Computed values

formula & space group & theory & result \\
\hline
ordered Si$_{0.25}$Ge$_{0.75}$O$_{2}$ & C2, no. 5 & GGA-PBE & a-axis lattice constant 7.197 Å; unit cell dimension b 7.189 Å; cell length c 7.201 Å; density 3.333 g/cm³; mean NN distance 1.710 Å; angle between the a and c axes of the conventional cell 90.10 deg \\
ordered Sn$_{0.25}$Ge$_{0.75}$Se & Cmmm, no. 65 & PET-OMAD-S (machine-learned potential) & ΔE$_{f}$ -0.28 eV per atom \\